Computed values

1. SiMe3(NHSiMe3) adsorbed on chlorinated monoclinic HfO2(-111), with 2.3 terminal Cl and 6.9 bridging Cl per nm², non-dissociative adsorption, θ = 0.76 nm⁻²: r2SCAN+rVV10 slab deformation energy 0.01 eV, ΔE<sub>def</sub> of the adsorbate 0.05 eV, E<sub>int</sub> between the deformed adsorbate and surface -0.62 eV, non-local van der Waals contribution to the adsorption energy -0.48 eV
2. Nb_5/α-cristobalite SiO<sub>2</sub>(101), F coverage 4.9 per nm², most stable cluster geometry obtained, surface reaction not included: r2SCAN+rVV10 (remark: this method missed its lab check; rests on an intact structure that is metastable against reacting with the surface) island binding energy per atom with respect to well-separated adatoms (> 0 if bound) 3.42 eV, energy required to detach a single atom from the cluster onto the bare surface as an isolated adatom 4.80 eV, E/atom above the bulk metal 2.90 eV, binding energy per atom relative to free atoms (positive = bound) 3.86 eV, ΔE of fission into supported clusters of size 3 and 2 4.96 eV